Computed values

Si: the Si(001) surface with 1 C, 2 Cl and 1 Si added, structure 527c52 / r²SCAN / energy change from the start -0.72 eV